First-principles data

crystal & symmetry & system & functional & remark & ratio of theoretical strength to biaxial modulus (σ$_{th}$/M) \\
\hline
silicon(IV) oxide (SiO$_2$) & P3$_1$21 & α-quartz structure, in biaxial tension in (0001), equal strains in the plane, free along its normal & DFT (r2SCAN) & not checked against measurements; in r2SCAN an instability sets in before the peak & 0.609 \\